First-principles data

PBEsol on r2SCAN+rVV10 geometries run on rocksalt MgO with 2 Mg replaced by Zn in a supercell of 16 formula units, one quasi-random cell, stress-free, space group Fmmm, pseudocubic axes a ≤ b ≤ c (remark: not checked against measurements) finished: mean Zn Born charge Z* parallel to a = 2.16 e, mean Born effective charge Z*bb of Zn = 2.17 e, avg. Zn Born effective charge (BEC, cc component) = 2.17 e, mean Mg Born charge Z* parallel to a = 1.99 e, mean Born effective charge Z*bb of Mg = 1.99 e, avg. Mg Born effective charge (BEC, cc component) = 1.99 e